Calculated properties

Q: What does GGA-PBEsol give for the Sn2CuAu (11-20) surface in No. 164 (4.3 Å film)?
A: The electron work function is 4.5 eV.

Q: What does GGA-PBE give for the Ta2GeTe (010) surface in No. 44 (5.4 Å film)?
A: The electron work function is 4.1 eV.

Task: estimate the r²SCAN result for the NiAs-type CuSn (10-10) surface in No. 194 (3.5 Å film).
Answer: electron work function 4.4 eV

Task: estimate the GGA-PBE result for an atomically thin sheet of Ta2ZrHfSe8.
Answer: electron work function 4.9 eV

Q: What does GGA-PBE give for the (001) surface of orthorhombic NiGe in Pnma (11.7 Å film)?
A: The electron work function is 4.4 eV.

Task: estimate the optB88-vdW result for an atomically thin sheet of VWS4 in No. 12 (2 layers).
Answer: electron work function 6.1 eV

Task: estimate the rev-vdW-DF2 result for the Pt2GeSi (010) surface in No. 26 (18.1 Å film).
Answer: electron work function 4.9 eV

Task: estimate the r2SCAN+rVV10 result for the Au4Ti (110) surface in No. 87 (13.7 Å film).
Answer: electron work function 5.0 eV

Task: estimate the PBE+D3(BJ) result for an atomically thin sheet of MoNbS4 in No. 12 (2 layers).
Answer: electron work function 6.0 eV

Task: estimate the r2SCAN+SOC result for the rock-salt HfN (001) surface (13.6 Å film).
Answer: electron work function 2.2 eV
Measurements on HfN (Fm-3m) find a work function of 3.7 eV.

Task: estimate the r²SCAN result for the Al3CoRhRu (010) surface in No. 38 (10.3 Å film).
Answer: electron work function 4.8 eV

Task: estimate the DFT-LDA result for the (110) surface of Ag in Fm-3m (8.5 Å film).
Answer: electron work function 4.6 eV
Experimentally, it has a work function of 4.5 eV (single crystal, (110) face).

Q: What does HSE give for a thin (0001)-oriented layer of Te (about 14 Å thick, with S for the outermost Te) (remark: doubtful: this k-mesh is coarse for a metal)?
A: The electron work function is 5.9 eV.

Task: estimate the GGA-PBE result for a thin (111)-oriented layer of Ta (about 10 Å thick).
Answer: electron work function 3.8 eV

Q: What does GGA-PBE give for the Cu2Mn (0001) surface in No. 164 (6.2 Å film) (remark: doubtful)?
A: The electron work function is 5.1 eV.

Q: What does r²SCAN give for the fluorite-type CoSi2 (110) surface (5.6 Å film)?
A: The electron work function is 4.9 eV.
Measurements on CoSi2 (Fm-3m) find a work function of 4.62 eV (polycrystal).

Task: estimate the GGA-PBEsol result for calcium substituting for yttrium in a sheet of InYSSe2 (14.3% Ca) (remark: doubtful).
Answer: electron work function 7.2 eV

Task: estimate the revPBE+D3 result for the (100) surface of Au3In in Pmmn (7.1 Å film).
Answer: electron work function 4.4 eV

Task: estimate the GGA-PBEsol result for the (001) surface of W2Mo in I4/mmm (4.7 Å film).
Answer: electron work function 4.3 eV

Task: estimate the r²SCAN result for the (11-20) surface of VTaC2 in R-3m (6.2 Å film).
Answer: electron work function 4.2 eV

Task: estimate the GGA-PBE result for the C40 TaSi2 (0001) surface (4.4 Å film).
Answer: electron work function 4.4 eV
Experimentally, TaSi2 (P6222) has a work function of 4.71 eV (298 K).

Task: estimate the DFT-LDA result for the (100) surface of Ni3Fe in I4/mmm (7.1 Å film).
Answer: electron work function 4.6 eV

Q: What does GGA-PBEsol give for a thin (100)-oriented layer of TiSe (about 10 Å thick, with B for the outermost Se)?
A: The electron work function is 5.0 eV.

Task: estimate the GGA-PBE result for a thin (111)-oriented layer of RuGe2 (about 14 Å thick, with Ir for the outermost Ge).
Answer: electron work function 5.6 eV